First-principles data

bare α-Al2O3(0001), ordered monolayer of the carboxylic acid C3H6O2 (R-COOH → RCOO* + H*, R = ethyl, H* on a surface anion), 2.56 molecules per nm², 1 per cell
functional: optB88-vdW on rev-vdW-DF2 geometries
remark: not checked against measurements
average reaction energy per adsorbate (uncoated surface and gas as reference, negative = favourable): -2.49 eV

bare Mo(110) surface, ordered monolayer of the alkyne C6H10 (R-C≡CH → RCC* + ½ H2, R = butyl), Γ = 4.77 molecules nm⁻², 1/cell
functional: BEEF-vdW on rev-vdW-DF2 geometries
remark: not checked against measurements
average reaction energy per adsorbate (uncoated surface and gas as reference, negative = favourable): -3.08 eV
work function of the bare surface: 4.79 eV

bare Co(0001) surface, ordered monolayer of the sulfonic acid C12H26O3S (R-SO3H → RSO3* + ½ H2, R = dodecyl), Γ = 3.81 molecules nm⁻², 1/cell
functional: BEEF-vdW on rev-vdW-DF2 geometries
remark: not checked against measurements
average reaction energy per adsorbate (uncoated surface and gas as reference, negative = favourable): -1.45 eV
work function of the bare surface: 5.14 eV

bare Cu2O(111), ordered monolayer of the phosphonic acid C10H6F17O3P (R-PO(OH)2 → RPO3H* + H*, R = 1H,1H,2H,2H-perfluorodecyl, H* on a surface anion), 2.15 molecules per nm², 2 per cell
functional: r²SCAN+rVV10 on rev-vdW-DF2 geometries
remark: not checked against measurements; a non-stoichiometric surface may be more stable; a proton has passed between the heads, so the equation gives their average form; includes a rearrangement of the surface
average reaction energy per adsorbate (uncoated surface and gas as reference, negative = favourable): -3.26 eV

bare Cu(100) surface, ordered monolayer of the phosphonic acid C12H27O3P (R-PO(OH)2 → RPO3* + H2, R = dodecyl), Γ = 3.94 molecules nm⁻², 1/cell
functional: BEEF-vdW on rev-vdW-DF2 geometries
remark: not checked against measurements
average reaction energy per adsorbate (uncoated surface and gas as reference, negative = favourable): -1.68 eV
work function of the bare surface: 4.73 eV

bare monoclinic WO3(001), ordered monolayer of the thiol C18H38S (R-SH → RS* + H*, R = octadecyl, H* on a surface anion), 1.84 molecules per nm², 1 per cell
functional: BEEF-vdW on rev-vdW-DF2 geometries
remark: not checked against measurements; protons moved, so the layer isn't quite the equation's product
average reaction energy per adsorbate (uncoated surface and gas as reference, negative = favourable): -1.67 eV

bare W(110) surface, ordered monolayer of the thiol C2H6S (R-SH → RS* + ½ H2, R = ethyl), Γ = 4.04 molecules nm⁻², 2/cell
functional: r²SCAN+rVV10 on rev-vdW-DF2 geometries
remark: not checked against measurements
average reaction energy per adsorbate (uncoated surface and gas as reference, negative = favourable): -2.70 eV
work function of the bare surface: 5.02 eV

bare Ru(0001) surface, ordered monolayer of the alcohol C12H26O (R-OH → RO* + ½ H2, R = dodecyl), Γ = 4.54 molecules nm⁻², 2/cell
functional: rev-vdW-DF2
remark: not checked against measurements
average reaction energy per adsorbate (uncoated surface and gas as reference, negative = favourable): -1.71 eV
ΔE_rxn per unit area (vs uncoated surface + gas, negative if exothermic): -7.8 eV/nm²
work function of the bare surface: 5.34 eV

bare (-111)-oriented monoclinic HfO2 surface, ordered monolayer of the amine C8H19N (R-NH2 → RNH2*, R = octyl), Γ = 2.29 molecules nm⁻², 1/cell
functional: r²SCAN+rVV10 on rev-vdW-DF2 geometries
remark: not checked against measurements
average reaction energy per adsorbate (uncoated surface and gas as reference, negative = favourable): -2.12 eV

bare AlN(10-10), ordered monolayer of the thiol C12H26S (R-SH → RS* + H*, R = dodecyl, H* on a surface anion), 3.24 molecules per nm², 1 per cell
functional: optB88-vdW on rev-vdW-DF2 geometries
remark: not checked against measurements
average reaction energy per adsorbate (uncoated surface and gas as reference, negative = favourable): -4.36 eV

adsorbate-free anatase TiO2(101), ordered monolayer of the carboxylic acid C19H38O2 (R-COOH → RCOO* + H*, R = octadecyl, H* on a surface anion), Γ = 3.45 molecules nm⁻², 2/cell
functional: BEEF-vdW on rev-vdW-DF2 geometries
remark: not checked against measurements
average reaction energy per adsorbate (uncoated surface and gas as reference, negative = favourable): -2.09 eV

bare Ni(111) surface, ordered monolayer of the thiol C4H10S (R-SH → RS* + ½ H2, R = butyl), Γ = 4.81 molecules nm⁻², 1/cell
functional: BEEF-vdW on rev-vdW-DF2 geometries
remark: not checked against measurements
average reaction energy per adsorbate (uncoated surface and gas as reference, negative = favourable): -1.47 eV
work function of the bare surface: 5.28 eV

bare Au(111), ordered monolayer of the phosphonic acid C18H39O3P (R-PO(OH)2 → RPO3H* + ½ H2, R = octadecyl), 3.92 molecules per nm², 2 per cell
functional: optB88-vdW on rev-vdW-DF2 geometries
remark: not checked against measurements; without the herringbone reconstruction
average reaction energy per adsorbate (uncoated surface and gas as reference, negative = favourable): -2.58 eV

α-cristobalite SiO2(101) surface with 4.9 single silanol groups per nm², ordered monolayer of the silanetriol C6H7F9O3Si (O-H* + R-Si(OH)3 → O-Si(OH)2R* + H2O, R = 1H,1H,2H,2H-perfluorohexyl), Γ = 2.45 molecules nm⁻², 1/cell
functional: optB88-vdW on rev-vdW-DF2 geometries
remark: not checked against measurements; the silanes aren't cross-linked
average reaction energy per adsorbate (uncoated surface and gas as reference, negative = favourable): -1.51 eV

bare Pt(111), ordered monolayer of the thiol C6H6S (R-SH → RS* + ½ H2, R = phenyl), 4.28 molecules per nm², 2 per cell
functional: rev-vdW-DF2
remark: not checked against measurements
average reaction energy per adsorbate (uncoated surface and gas as reference, negative = favourable): -1.64 eV
ΔE_rxn per unit area (vs uncoated surface + gas, negative if exothermic): -7.0 eV/nm²
work function of the bare surface: 5.99 eV

bare GaN(10-10), ordered monolayer of the thiol C12H26S (R-SH → RS* + H*, R = dodecyl, H* on a surface anion), 4.06 molecules per nm², 2 per cell
functional: optB88-vdW on rev-vdW-DF2 geometries
remark: not checked against measurements
average reaction energy per adsorbate (uncoated surface and gas as reference, negative = favourable): -4.14 eV

bare (-111)-oriented monoclinic ZrO2 surface, ordered monolayer of the carboxylic acid C5H10O2 (R-COOH → RCOO* + H*, R = butyl, H* on a surface anion), Γ = 4.51 molecules nm⁻², 2/cell
functional: optB88-vdW on rev-vdW-DF2 geometries
remark: not checked against measurements
average reaction energy per adsorbate (uncoated surface and gas as reference, negative = favourable): -2.30 eV